Calculated properties

| Crystal | Case | Functional | E_vac − E_CBM [eV] |
|---|---|---|---|
| quadruple perovskite Cr4Mn3LaO12(1 1 0) | top layer 2 O, then Mn2Cr2O2, from the bulk band edges | r2SCAN+U | 4.35 |
| fresnoite-type VBa2Si2O8(1 1 0) | top layer Ba, then 2 O, from the bulk band edges | r2SCAN+U | 0.97 |